compound, space group, system, functional, remark, result
trigonal NaLi5Mg2V8B18F2, P3m1, -, r²SCAN, -, net moment 0.00 μB/atom
MnAs2O4, C2, -, r2SCAN+U, -, shear modulus 14 GPa; Young's modulus 34 GPa
cubic ZnWO4, P-43m, (110) face, r²SCAN, -, surface energy 0.68 J/m2
hexagonal Ti16N17, P-6m2, -, r2SCAN+rVV10, -, net moment 0.00 μB/atom
orthorhombic LaC6N9, Cmcm, -, an estimate of Ce³⁺'s light (r2SCAN+U ΔSCF and a learned potential's force constants), -, estimated Stokes shift of Ce³⁺ 0.49 eV; estimated width of each of Ce³⁺'s two emission bands at 300 K 297 meV
monoclinic Li2InGaTe2Se2, C2, -, r2SCAN+rVV10, -, net moment 0.00 μB/atom
orthorhombic Pd2IrTe3, Pnma, -, r²SCAN, -, net moment 0.00 μB/atom
rhombohedral DyAl3C3, R3m, (10-14) face, r2SCAN+rVV10, may be polar, surface energy 1.92 J/m2